1. TaCo2Al (Fm-3m), +1% biaxial strain in the (001) plane: MVS net magnetic moment μ 0.50 μB/atom; vs experiment: unstrained TaCo2Al (L2_1, Fm-3m): saturation moment per atom = 0.375 μB
2. triclinic SnTeS4 (P-1), P-1 order with 50% unlike pairs: HSE06+D3 mass per unit volume 4.153 g/cm3, nearest-neighbor distance averaged over all atoms 2.475 angstrom, unit-cell parameter a 8.338 angstrom, b-axis lattice constant 8.476 angstrom, c-axis lattice parameter 9.831 angstrom